Simulation summary

At the RPBE//rev-vdW-DF2 level, C–H bond scission in adsorbed ethylcyclopentadienyl to give cyclo[C(CH₂CH₂)CHCHCHCH]* + H* on Mo(110) (remark: not checked against measurements) shows a reaction energy (each species adsorbed separately) of -0.12 eV.
According to r²SCAN+rVV10//rev-vdW-DF2, the reaction Ru(CH2CHCHCH2)(CO)3(g) + 1/3 (CH3)3CNH2(g) → Ru(s) + CH2CHCHCH2(g) + 5/6 CH3CCH(g) + 3/2 CO2(g) + 1/3 HCN(g) (remark: this method missed its lab check, putting depositions too far uphill) has an electronic reaction energy of 1.94 eV, a reaction free energy with each gas at 1 bar (200 °C) of 0.19 eV, a reaction free energy with each gas at 1 bar (300 °C) of -0.15 eV and a reaction free energy with each gas at 1 bar (400 °C) of -0.48 eV.